Relaxed structures from a DFT study of CoCp2 adsorbed on a free monolayer of WSe2

They can include metastable forms and reference structures, such as a clean host or a free molecule. Learned potentials proposed many of the starting structures, and made any amorphous part.

A slab (C10CoH10Se32W16, net moment 1 μB), relaxed in r2SCAN+rVV10 with the first atom held:
69
Lattice="13.1999 0 0 -6.5999 11.4314 0 0 0 24" pbc="T T F"
Se 1.65 0.953 5
Se 4.949 0.954 5.001
Se 8.249 0.953 4.999
Se 11.549 0.953 5
Se 0 3.812 5.001
Se 3.3 3.811 4.998
Se 6.599 3.812 5
Se 9.898 3.812 4.998
Se -1.651 6.669 4.999
Se 1.65 6.669 5.001
Se 4.949 6.669 5
Se 8.248 6.669 5
Se -3.302 9.527 5.001
Se 0.001 9.526 4.999
Se 3.3 9.527 5
Se 6.6 9.527 4.998
W 0 1.905 6.663
W 3.298 1.908 6.665
W 6.601 1.907 6.663
W 9.896 1.908 6.662
W -1.654 4.765 6.662
W 1.652 4.763 6.664
W 4.948 4.764 6.664
W 8.25 4.763 6.664
W -3.301 7.62 6.663
W -0.001 7.621 6.664
W 3.3 7.621 6.665
W 6.599 7.623 6.664
W -4.953 10.48 6.665
W -1.648 10.478 6.662
W 1.649 10.48 6.664
W 4.951 10.477 6.664
Se 1.648 0.954 8.329
Se 4.952 0.952 8.324
Se 8.249 0.954 8.328
Se 11.547 0.955 8.324
Se -0.003 3.812 8.324
Se 3.301 3.813 8.33
Se 6.599 3.812 8.328
Se 9.899 3.812 8.328
Se -1.651 6.669 8.328
Se 1.649 6.669 8.329
Se 4.95 6.669 8.329
Se 8.248 6.669 8.328
Se -3.298 9.525 8.325
Se 0.001 9.526 8.328
Se 3.3 9.527 8.329
Se 6.598 9.524 8.329
H 3.573 1.76 10.826
H -4.703 10.311 10.821
H 12.766 0.217 10.97
H 1.251 3.114 10.962
C 3.07 2.082 11.725
C -5.229 10.585 11.723
C 1.856 2.792 11.796
C -6.449 11.283 11.801
Co 1.659 0.943 12.754
C 3.496 1.803 13.069
C -4.767 10.353 13.065
C 13.06 0.065 13.192
C 1.521 2.941 13.185
H 4.386 1.254 13.341
H -3.847 9.856 13.331
H 12.203 0.596 13.577
H 0.631 3.421 13.565
C 2.575 2.399 13.969
C -5.739 10.852 13.97
H 2.614 2.356 15.046
H -5.678 10.838 15.046

A slab (C10CoH10Se32W16, net moment 1 μB), relaxed in r2SCAN+rVV10 with the first atom held:
69
Lattice="13.1999 0 0 -6.5999 11.4314 0 0 0 24" pbc="T T F"
Se 1.65 0.953 5
Se 4.952 0.954 4.997
Se 8.252 0.953 5.001
Se 11.55 0.953 5.001
Se 0 3.812 5.003
Se 3.3 3.812 5.002
Se 6.601 3.812 5.001
Se 9.901 3.811 5.003
Se -1.649 6.668 5.003
Se 1.65 6.668 5.003
Se 4.949 6.668 5.002
Se 8.251 6.668 5.001
Se -3.299 9.526 5
Se 0.001 9.526 5.002
Se 3.299 9.526 5.002
Se 6.599 9.526 4.998
W -0.001 1.906 6.664
W 3.302 1.905 6.663
W 6.602 1.907 6.663
W 9.901 1.906 6.666
W -1.65 4.763 6.668
W 1.65 4.763 6.667
W 4.951 4.763 6.666
W 8.25 4.763 6.667
W -3.3 7.62 6.665
W 0 7.621 6.667
W 3.3 7.621 6.667
W 6.6 7.621 6.664
W -4.951 10.478 6.662
W -1.649 10.481 6.663
W 1.65 10.48 6.666
W 4.95 10.479 6.664
Se 1.65 0.952 8.325
Se 4.955 0.955 8.324
Se 8.249 0.954 8.33
Se 11.551 0.952 8.33
Se 0 3.81 8.331
Se 3.301 3.809 8.33
Se 6.601 3.81 8.33
Se 9.9 3.811 8.331
Se -1.65 6.669 8.331
Se 1.651 6.669 8.331
Se 4.951 6.669 8.33
Se 8.25 6.67 8.33
Se -3.3 9.527 8.325
Se 0 9.528 8.331
Se 3.301 9.527 8.33
Se 6.597 9.525 8.325
H 3.262 1.546 10.916
H -1.973 10.656 10.919
H -4.903 8.968 10.968
H -6.241 11.303 10.98
C 3.613 1.009 11.784
C -5.226 9.518 11.839
C -5.921 10.744 11.846
C -2.268 11.229 11.785
Co -4.087 10.994 12.801
C 3.387 1.391 13.152
C -4.941 9.177 13.202
C -2.077 10.842 13.153
C -6.097 11.146 13.216
H 0.016 0.62 13.543
H 2.85 2.271 13.475
H -4.391 8.306 13.526
H -1.584 9.941 13.484
C 4.01 0.438 13.995
C -5.551 10.142 14.053
H 4.006 0.438 15.073
H -5.513 10.158 15.13

A slab (C10CoH10Se32W16, net moment 1 μB), relaxed in r2SCAN+rVV10 with the first atom held:
69
Lattice="13.1999 0 0 -6.5999 11.4314 0 0 0 24" pbc="T T F"
Se 1.65 0.953 5
Se 4.951 0.952 5.003
Se 8.249 0.951 5.004
Se 11.549 0.952 5.002
Se 0 3.811 5.003
Se 3.3 3.811 5.003
Se 6.599 3.808 5.002
Se 9.9 3.808 5.002
Se -1.649 6.667 5.003
Se 1.65 6.668 5.005
Se 4.949 6.667 5.003
Se 8.25 6.666 4.998
Se -3.299 9.525 5.001
Se 0.001 9.525 5.004
Se 3.298 9.525 5.003
Se 6.599 9.525 5.001
W -0.001 1.905 6.665
W 3.3 1.905 6.665
W 6.6 1.904 6.668
W 9.899 1.904 6.667
W -1.651 4.762 6.667
W 1.65 4.762 6.668
W 4.95 4.762 6.667
W 8.249 4.76 6.664
W -3.301 7.619 6.664
W -0.001 7.62 6.668
W 3.3 7.62 6.668
W 6.6 7.618 6.664
W -4.95 10.479 6.664
W -1.65 10.478 6.666
W 1.65 10.478 6.669
W 4.948 10.479 6.665
Se 1.649 0.955 8.326
Se 4.949 0.952 8.332
Se 8.25 0.952 8.332
Se 11.55 0.952 8.331
Se -0.001 3.809 8.332
Se 3.3 3.809 8.331
Se 6.601 3.81 8.331
Se 9.899 3.81 8.331
Se -1.652 6.667 8.331
Se 1.65 6.667 8.332
Se 4.951 6.667 8.331
Se 8.249 6.662 8.325
Se -3.301 9.525 8.327
Se -0.001 9.526 8.332
Se 3.301 9.526 8.332
Se 6.6 9.526 8.325
H 6.77 7.811 10.853
H -6.455 11.214 10.932
H -3.74 7.83 10.98
H -3.764 11.158 10.986
C 7.371 7.781 11.749
C -4.421 7.8 11.817
C -5.831 11.212 11.812
C -4.422 11.175 11.842
Co -5.156 9.48 12.792
C 6.877 7.825 13.092
C -4.041 7.797 13.206
C -6.29 11.142 13.167
C -4.006 11.135 13.219
H 5.836 7.858 13.376
H 5.876 11.116 13.477
H -3.027 7.815 13.576
H -2.983 11.093 13.562
C 7.984 7.752 13.99
C -5.159 11.177 14.037
H 7.932 7.76 15.067
H -5.183 11.141 15.114

A slab (C10CoH10Se32W16, net moment 1 μB), relaxed in r2SCAN+rVV10 with the first atom held:
69
Lattice="13.1999 0 0 -6.5999 11.4314 0 0 0 24" pbc="T T F"
Se 1.65 0.953 5
Se 4.95 0.955 5.001
Se 8.249 0.955 4.999
Se 11.549 0.956 5
Se 0 3.813 4.998
Se 3.299 3.813 5
Se 6.601 3.814 4.999
Se 9.899 3.814 4.999
Se -1.651 6.672 5.001
Se 1.649 6.671 5
Se 4.95 6.671 5
Se 8.25 6.671 5
Se -3.3 9.529 5
Se -0.001 9.529 5.002
Se 3.298 9.528 5
Se 6.601 9.528 5.001
W 0 1.909 6.664
W 3.299 1.907 6.663
W 6.601 1.909 6.663
W 9.898 1.909 6.663
W -1.65 4.765 6.663
W 1.648 4.766 6.664
W 4.952 4.766 6.663
W 8.249 4.767 6.664
W -3.301 7.624 6.665
W -0.001 7.623 6.665
W 3.299 7.623 6.664
W 6.6 7.622 6.664
W -4.948 10.481 6.666
W -1.652 10.48 6.665
W 1.649 10.482 6.664
W 4.948 10.481 6.662
Se 1.65 0.957 8.329
Se 4.951 0.957 8.325
Se 8.25 0.956 8.328
Se 11.546 0.954 8.324
Se -0.002 3.816 8.328
Se 3.302 3.814 8.324
Se 6.601 3.814 8.328
Se 9.9 3.814 8.328
Se -1.651 6.67 8.329
Se 1.649 6.67 8.329
Se 4.95 6.67 8.328
Se 8.25 6.671 8.329
Se -3.299 9.527 8.331
Se -0.001 9.529 8.329
Se 3.299 9.528 8.328
Se 6.597 9.528 8.326
H -0.301 1.781 10.822
H 1.994 3.183 10.946
H -5.228 10.375 10.854
H 3.712 0.268 10.986
C 0.196 2.118 11.72
C 1.392 2.864 11.783
C -4.704 10.66 11.754
C -3.47 11.343 11.822
Co 1.6 1.011 12.759
C -0.255 1.872 13.065
C -5.156 10.409 13.097
C 3.403 0.154 13.203
C 1.726 3.012 13.164
H 12.056 1.324 13.337
H 7.128 9.905 13.365
H 2.609 3.5 13.547
H 4.253 0.696 13.589
C 0.667 2.464 13.955
C -4.202 10.942 13.991
H 0.629 2.434 15.032
H -4.263 10.942 15.068

A slab (C10CoH10Se32W16, net moment 1 μB), relaxed in r2SCAN+rVV10 with the first atom held:
69
Lattice="13.1999 0 0 -6.5999 11.4314 0 0 0 24" pbc="T T F"
Se 1.65 0.953 5
Se 4.95 0.953 5.002
Se 8.25 0.952 5.002
Se 11.549 0.954 5
Se 0.001 3.809 5.001
Se 3.3 3.81 5.003
Se 6.599 3.809 5.002
Se 9.899 3.809 5
Se -1.648 6.667 4.998
Se 1.651 6.667 5.001
Se 4.949 6.667 5.001
Se 8.25 6.667 4.999
Se -3.299 9.526 4.999
Se 0.001 9.526 5
Se 3.298 9.525 5
Se 6.598 9.526 4.998
W -0.001 1.904 6.665
W 3.3 1.904 6.666
W 6.6 1.905 6.667
W 9.9 1.905 6.666
W -1.65 4.761 6.663
W 1.65 4.763 6.666
W 4.95 4.763 6.666
W 8.25 4.761 6.664
W -3.299 7.62 6.661
W 0.001 7.621 6.663
W 3.3 7.621 6.665
W 6.599 7.62 6.662
W -4.951 10.479 6.662
W -1.649 10.479 6.663
W 1.65 10.478 6.666
W 4.947 10.48 6.662
Se 1.649 0.951 8.329
Se 4.95 0.951 8.33
Se 8.25 0.952 8.33
Se 11.55 0.951 8.329
Se -0.001 3.81 8.329
Se 3.3 3.81 8.329
Se 6.601 3.81 8.33
Se 9.901 3.811 8.329
Se -1.647 6.666 8.323
Se 1.65 6.668 8.329
Se 4.95 6.669 8.33
Se 8.251 6.668 8.324
Se -3.3 9.525 8.323
Se 0 9.525 8.329
Se 3.3 9.526 8.329
Se 6.596 9.528 8.322
H 6.942 7.759 10.922
H -4.897 10.088 10.914
H -3.359 6.106 10.974
H -2.035 8.454 10.977
C 7.224 8.327 11.796
C -5.245 9.566 11.793
C -3.04 6.647 11.852
C -2.338 7.904 11.855
Co -4.161 8.125 12.794
C 6.978 7.97 13.137
C -5.076 9.991 13.133
C -3.267 6.272 13.191
C -2.101 8.281 13.198
H 9.4 5.397 13.529
H 6.481 7.076 13.48
H -1.612 9.183 13.531
H -4.554 10.875 13.462
C -2.743 7.314 14.025
C 7.59 8.966 13.967
H 7.603 8.961 15.047
H -2.79 7.338 15.104

A slab (C10CoH10Se32W16, net moment 1 μB), relaxed in r2SCAN+rVV10 with the first atom held:
69
Lattice="13.1999 0 0 -6.5999 11.4314 0 0 0 24" pbc="T T F"
Se 1.65 0.953 5
Se 4.948 0.95 4.999
Se 8.25 0.95 4.999
Se 11.549 0.953 5
Se -0.001 3.81 5.002
Se 3.298 3.809 5
Se 6.599 3.808 4.997
Se 9.9 3.809 5
Se -1.65 6.667 5.001
Se 1.648 6.667 5.001
Se 4.949 6.668 4.998
Se 8.25 6.668 4.999
Se -3.3 9.525 5
Se -0.001 9.525 5.001
Se 3.298 9.526 4.999
Se 6.599 9.527 4.997
W -0.001 1.904 6.665
W 3.3 1.904 6.664
W 6.599 1.902 6.661
W 9.898 1.904 6.664
W -1.651 4.763 6.666
W 1.65 4.763 6.665
W 4.949 4.761 6.661
W 8.249 4.761 6.661
W -3.3 7.62 6.663
W -0.001 7.62 6.666
W 3.298 7.621 6.662
W 6.599 7.622 6.661
W -4.95 10.479 6.662
W -1.651 10.478 6.665
W 1.649 10.478 6.664
W 4.948 10.479 6.662
Se 1.65 0.951 8.328
Se 4.95 0.952 8.328
Se 8.248 0.952 8.328
Se 11.549 0.951 8.328
Se -0.001 3.809 8.329
Se 3.3 3.809 8.328
Se 6.598 3.805 8.321
Se 9.897 3.809 8.329
Se -1.651 6.668 8.329
Se 1.65 6.668 8.329
Se 4.95 6.668 8.322
Se 8.249 6.668 8.324
Se -3.302 9.525 8.328
Se -0.001 9.526 8.329
Se 3.3 9.526 8.327
Se 6.598 9.529 8.323
H 5.048 4.938 10.867
H 4.999 8.343 10.936
H 7.742 5.029 10.973
H 7.693 8.28 10.999
C 5.649 4.913 11.763
C 7.078 4.98 11.823
C 5.613 8.348 11.823
C 7.042 8.296 11.861
Co 6.326 6.62 12.792
C 5.173 4.926 13.09
C 7.483 4.909 13.191
C 5.157 8.289 13.157
C 7.468 8.331 13.225
H 4.138 4.938 13.395
H 4.127 8.255 13.476
H 8.499 4.93 13.554
H -4.711 8.312 13.571
C 6.309 4.93 13.976
C 6.306 8.274 14.026
H 6.264 4.944 15.054
H 6.277 8.228 15.104

A slab (C10CoH10Se32W16, net moment 1 μB), relaxed in r2SCAN+rVV10 with the first atom held:
69
Lattice="13.1999 0 0 -6.5999 11.4314 0 0 0 24" pbc="T T F"
Se 1.65 0.953 5
Se 4.951 0.951 5
Se 8.251 0.951 5.002
Se 11.549 0.951 5.002
Se -0.001 3.809 5.001
Se 3.301 3.809 5.001
Se 6.601 3.809 4.999
Se 9.9 3.809 5.002
Se -1.649 6.667 5.001
Se 1.651 6.669 5.002
Se 4.949 6.667 5.002
Se 8.25 6.667 5.001
Se -3.298 9.526 5
Se 0.001 9.526 5.001
Se 3.301 9.524 5.001
Se 6.6 9.526 5.002
W 0 1.904 6.665
W 3.301 1.902 6.664
W 6.6 1.904 6.664
W 9.9 1.904 6.666
W -1.65 4.762 6.665
W 1.649 4.762 6.663
W 4.952 4.761 6.665
W 8.249 4.761 6.665
W -3.298 7.621 6.664
W -0.001 7.621 6.665
W 3.3 7.622 6.667
W 6.6 7.62 6.664
W -4.947 10.479 6.663
W -1.65 10.479 6.665
W 1.652 10.477 6.666
W 4.948 10.478 6.666
Se 1.651 0.951 8.328
Se 4.951 0.952 8.33
Se 8.25 0.951 8.33
Se 11.55 0.951 8.331
Se 0 3.809 8.329
Se 3.297 3.807 8.325
Se 6.602 3.806 8.329
Se 9.899 3.81 8.33
Se -1.65 6.668 8.329
Se 1.647 6.666 8.327
Se 4.952 6.666 8.329
Se 8.252 6.669 8.326
Se -3.299 9.526 8.329
Se 0.001 9.526 8.33
Se 3.3 9.527 8.332
Se 6.603 9.527 8.325
H 4.713 4.51 10.824
H 3.087 7.41 10.85
H 7.081 5.782 10.975
H 5.439 8.717 10.952
C 5.246 4.769 11.726
C 3.609 7.724 11.741
C 6.486 5.431 11.805
C 4.836 8.413 11.794
Co 5.002 6.56 12.759
C 4.78 4.54 13.068
C 3.187 7.466 13.093
C 6.777 5.639 13.195
C 5.193 8.554 13.177
H 3.848 4.065 13.332
H 2.288 6.941 13.376
H 6.097 9.013 13.545
H 7.647 6.148 13.582
C 5.762 5.015 13.973
C 4.132 8.041 13.977
H 5.701 5 15.049
H 4.106 8.005 15.055
